Calculated properties

A neutral vacancy on the tin sublattice in SrMgSn (#62) (Sn-rich) was studied in r²SCAN, where its formation enthalpy equals 3.16 eV. Within r²SCAN, a neutral vacancy on the zinc sublattice in CdZn₃Se₄ (#215) (Zn-rich) is found to have a formation enthalpy of 3.74 eV. A neutral vacancy on the carbon sublattice in CaB₂C₂ (#140) (C-rich) was studied in r²SCAN, where its formation enthalpy equals 2.67 eV. Within r2SCAN+rVV10, a neutral S vacancy in CsSnS3 (P-1) (site 2i at 0.17 0.61 0.61, S-rich) is found to have a formation enthalpy of 1.06 eV.